Simulation summary

crystal, space group, case, method, remark, result
pristine W(110), -, "C atom (in C8H22MoN4; bonded to 2 H and N, and to W of the surface) of reacted Mo(NMe2)4 (split into C8H22MoN4 (on W) and 2 × H (on W)), at a coverage of 0.88/nm²", RPBE ΔSCF on r2SCAN+rVV10 geometries, "its lab check passed, but had no case like this; other products may be lower", "C 1s binding energy (referenced to the Fermi level, calibrated to one measured line) 283.79 eV"
reaction Mo((CH3)3CN)2* + O* → Mo(CH3C(CH2)(CH3)N)((CH3)3CN)* + OH* on Mo(110), -, -, rev-vdW-DF2, -, "transition-state C–H bond length for the bond being broken 1.63 Å; H–O distance in the transition state, forming bond 1.10 Å; imaginary frequency of the transition state (magnitude, rigid slab) 494 1/cm; total net Bader charge of the adsorbed species in the TS geometry -2.60 e; ZPE difference between transition state and initial state -0.14 eV"
InGaZnO4 quenched into the amorphous state at 3 K ps⁻¹, -, "O atom (neighbours Ga at 1.81 Å (which has 3 O), Zn at 1.96 Å (4 O), In at 2.19 Å (6 O); 3.05 Å from the defect) at an O vacancy (charge +1; the missing O was bonded to 2 Ga and 1 Zn; nearest metals Ga at 1.8 Å, Zn at 2.0 Å, Ga at 2.6 Å, Ga at 3.0 Å and Zn at 3.5 Å)", LAK on r2SCAN geometries, not checked against measurements; a learned potential made the glass; this form is never the stable one in HSE06, ¹⁷O isotropic hyperfine coupling constant -58.2 MHz; smallest-magnitude principal value of the ¹⁷O hyperfine tensor -44.7 MHz; ¹⁷O hyperfine principal value (intermediate in magnitude) -45.0 MHz; largest-magnitude principal value of the ¹⁷O hyperfine tensor -85.0 MHz
β-Si3N4, -, "P_{N}, nitrogen site having 3 silicon neighbours, mean distance 1.74 Å, excess of spin-up over spin-down worth 0 μB at charge 0 and 1 μB at charge -1", r2SCAN, one charge is never the lowest (negative U); such energies were too low in their lab check, "vertical excitation energy from the defect level to the CBM, initial charge state -1 2.26 eV; vertical luminescence energy for valence-band hole capture, initial defect charge -1 2.73 eV"
"Be–S pair (neutral atoms, isolated)", -, "state: lowest found, energy reference: free atoms", scalar-relativistic CCSD(T), not checked against measurements, interaction energy ΔE_int at 0.1 Å 4971.9 eV; interaction energy ΔE_int at 0.125 Å 3501.1 eV; interaction energy ΔE_int at 0.15 Å 2594.2 eV; interaction energy ΔE_int at 0.2 Å 1586.0 eV; interaction energy ΔE_int at 0.25 Å 1057.3 eV; interaction energy ΔE_int at 0.3 Å 732.1 eV
gas-phase reaction cyclo[CH(CH2CH3)CH2CH2CH2CH2CH2] → cyclo[C(CH2CH3)CH2CH2CH2CH2CH] + H2, -, -, CCSD(T)//ωB97M-V, the same calculation in ωB97M-V missed its lab check on main-group barriers, activation enthalpy at 298 K (one step) 444.0 kJ/mol
SiHCl3(ads) on clean Cu(111), -, "coverage 1.14 per nm², reacted: split into SiHCl2 (on Cu) and Cl (on Cu), 1 Si-Cl bond opened", r2SCAN+rVV10, this method missed its lab check; other products may be lower, reactive adsorption energy from the gas (negative if exothermic) -1.31 eV
"Ru(0001), with a quarter layer of O in hcp hollows (2×2)", -, "surface Ru atom (bonded to H, O and 9 Ru; 1.1 Å below the adsorbate-free surface's top heavy atom; one of 2 alike) beside reacted SiHCl3 (split into Cl2Si (on O and Ru), H (on Ru) and Cl (on Ru)), coverage 0.99 per nm²", PBEsol ΔSCF on r2SCAN+rVV10 geometries, "its lab check passed, but had no case like this; other products may be lower", "Ru 3d5/2 binding energy (referenced to the Fermi level, calibrated to one measured line) 280.02 eV; Ru 3d5/2 binding energy shift relative to the substrate peak 0.03 eV"
gas-phase reaction MoCl5(NH2Me) → MoCl5 + MeNH2, -, -, CCSD(T)//PBE0-D3(BJ), -, BDE at 298 K 123.9 kJ/mol
gas-phase dissociative electron attachment e⁻ + InH3(py) → InH2(py)⁻ (as loosely held pieces) + H, -, py: pyridine, r2SCAN-D4//ωB97X-D3(BJ), not checked against measurements, thermochemical threshold Eth(0 K) 2.09 eV
HfZrO4, Pc, "vacancy of Hf, polar orthorhombic phase, Hf and Zr in alternate (001) planes, charge -3, spin 1/2, about C1 symmetry, nucleus: O with 2 Zr at 2.15 to 2.31 Å, 2 Hf at 2.16 to 2.26 Å and 1 O at 2.20 Å, 2.2 Å from the atom with the most spin", r2SCAN on HSE06 geometries, this charge is never the stable one; in a test radical the isotropic part was over 25% off the all-electron value, isotropic ¹⁷O HFCC -60.9 MHz; b(¹⁷O) in A∥ = a + 2b -31.7 MHz
"SiOₓ glass (x = 1.75, simulated as Si40O70)", -, "reaction Si-Si + HF → Si-F + H-Si of one molecule with one Si-Si bond, representative site, bond length 2.32 Å, first shell of attacked Si: 3 O + 1 Si, first shell of leaving Si: 2 O + 2 Si at 106°, 106°, 117° to the bond", r2SCAN+rVV10, this method missed its lab check on reaction energies; the glass is a bond-switching model, reaction energy relative to the gas-phase molecule and the pristine glass (negative = exothermic) -0.75 eV
"Co–Tc pair (neutral atoms, isolated)", -, "state: lowest found, energy reference: free atoms", scalar-relativistic ωB97M-V, not checked against measurements, interaction energy ΔE_int at 1.2 Å 35.45 eV; interaction energy ΔE_int at 1.3 Å 20.20 eV; interaction energy ΔE_int at 1.4 Å 11.41 eV; interaction energy ΔE_int at 1.5 Å 6.527 eV; interaction energy ΔE_int at 1.6 Å 3.808 eV; interaction energy ΔE_int at 1.8 Å 0.794 eV
interstitial O in amorphous In-Ga-Zn-O with an In:Ga:Zn atomic ratio of 1:1:4, -, "at a site where it rests at charge 0 as a peroxide ion, with O bonded to Zn at 1.94 Å, Zn at 1.94 Å, In at 2.54 Å, and O bonded to In at 2.12 Å, Zn at 2.21 Å, Fermi level at the conduction band minimum, against ½O2", DD-PBE0, "a learned potential made the glass; not checked against measurements, and a related check on crystals missed; a single hole may be bound too weakly; one site in one model; a lower form of another sort isn't counted", energy of formation for charge state -1 -0.04 eV
Sc-doped wurtzite GaN with Sc on 16.7% of cation sites, -, "(0001) film, -1% biaxial strain, one Ga40Sc8N48 SQS", LDA, the same calculation in r2SCAN+rVV10 missed its lab check, "εxx^∞ (x ⊥ c) 5.87; ε∞,∥ 6.09"
amorphous Al2O3 with 7.2 OH per nm², -, "reaction OH* + Si(nBu)(OH)3 → C4H11O3Si* + H2O (Si(nBu)(OH)3 = butyltrihydroxysilane), 1.11 nm² cell", ωB97M-V//r2SCAN+rVV10, not checked against measurements; one patch of a glass that a learned potential made; the slab has a lower form, E(adsorbed products) − E(separated reactants) -1.36 eV; reaction energy between isolated reactants and isolated products -0.50 eV; product desorption energy 0.86 eV
amorphous 5:1:6 indium-gallium-zinc oxide, -, "O atom (neighbours Zn at 1.94 Å (which has 4 O), Zn at 2.01 Å (5 O), Zn at 2.04 Å (4 O), In at 2.05 Å (4 O)), pristine, quenched model 4", LAK ΔSCF on r2SCAN geometries, not checked against measurements; a learned potential made the glass, O 1s core-level shift (CLS) from the mean O binding energy in the pristine film 0.25 eV
"magnesium-doped Hf0.5Zr0.5O2, monoclinic P21/c polymorph, 3.12% cation-site substitution, 1.56% of O sites vacant as compensation", -, "Zr16Hf15MgO63 SQS supercell, one configuration, matched to the polar phase's (001) plane at +3% biaxial strain, own lowest-energy orientation", r2SCAN+rVV10, not checked against measurements, smallest of the three pseudocubic lattice parameters 5.096 Å; length of the middle pseudocubic axis 5.189 Å; long-axis lattice parameter of the pseudocubic cell 5.399 Å
cristobalite-like GeSe2, "I-42d, tetragonal", Fe_{Ge}, HSE06, this method missed its lab check, "maximum stable charge state, q_max 0.00 e; lowest stable defect charge state -2 e"
gas-phase reaction AlCl2(NEtMe) → AlHCl2 + MeN=CHMe, -, -, transition-state theory on ωB97M(2)//PBE0-D3(BJ), not checked against measurements; the saddle lies below the separated products, log10 of the high-pressure-limit unimolecular rate constant k∞ in s⁻¹ at 200 °C -3.8; log10 of the high-pressure-limit unimolecular rate constant k∞ in s⁻¹ at 300 °C -0.8; log10 of the high-pressure-limit unimolecular rate constant k∞ in s⁻¹ at 400 °C 1.3
h-BN, P63/mmc, "vacancy of B next to a vacancy of N, at the measured lattice, charge -1, spin 1/2, about C2v symmetry", HSE06, -, spin population summed over all B atoms 0.02 electrons; spin population summed over all N atoms 0.99 electrons
aqueous cleavage of the Si-O bond of Si(C3H7)(OH)2-OSiH3 (a cluster model of a low-k film or a silane's monolayer) by OH⁻, -, "3 added explicit waters, c(etchant) = 1 mol/L, along the associative path", ωB97M-V/SMD//B3LYP-D4, this method missed its lab check, "gas-phase electronic energy term in the Gibbs free energy barrier ΔG‡ at 25 °C 29.3 kJ/mol; implicit solvation contribution to the free energy barrier at 25 °C 22.9 kJ/mol; vibrational zero-point term in the activation Gibbs energy at T = 25 °C 1.3 kJ/mol; thermal enthalpy term in the activation free energy at 25 °C -5.1 kJ/mol; entropic component of the activation free energy (−TΔS, 25 °C) 11.9 kJ/mol"
adsorbed SiCl4 on a fluorinated wz-ZnO (10-10) surface carrying 11.9 F atoms per nm², -, "not dissociated, surface concentration 0.75E14 cm-2", RPA+rSE@PBEsol//r2SCAN+rVV10, "not checked against measurements; the surface is metastable, as it has a lower form; at best metastable, as a reacted form is lower in r2SCAN+rVV10", adsorption energy E_ads (negative = exothermic) -0.48 eV
beta-Ga2O3, "C2/m, monoclinic", "(C_{O} + F_{O}) complex, charge state +1, at the O site coordinated by 3 Ga at 1.84–1.94 Å", r2SCAN, such values missed their lab check, O 1s EB(defective) − EB(pristine) in the initial-state picture for an atom 3.5 Å from the defect centre 0.51 eV; O 1s EB(defective) − EB(pristine) in the initial-state picture for an atom 3.7 Å from the defect centre 0.22 eV; O 1s EB(defective) − EB(pristine) in the initial-state picture for an atom 3.8 Å from the defect centre 0.13 eV